Formula & Case & Theory & Remark & Quadrupole coupling C_Q of ¹⁷O [MHz] \\
\hline
amorphous InGaZnO4 quenched at 270 K/ps & O atom (bonded to 1 In, 1 Ga and 1 Zn at 1.80 to 2.13 Å), quenched structure 2, no defects & HSE06 on r2SCAN geometries & such values missed their lab check; a learned potential made the glass & 5.68 \\